DFT results

We ran HSE06 on a substitutional Lu impurity at the Hf site in ferroelectric orthorhombic HfO2 (charge 0, spin 1/2, about C1 symmetry, nucleus: Hf with 7 O at 2.03 to 2.21 Å, 2.18 Å from the atom with the most spin) (remark: a lower, rearranged state exists; the defect's images may have set the spin's place; the electron may be partly the host's own; the isotropic part lacks core polarization) and found that its ¹⁷⁷Hf Fermi contact hyperfine interaction is -23.4 MHz and its ¹⁷⁷Hf anisotropic hyperfine parameter b (A∥ = a + 2b) is 0.75 MHz.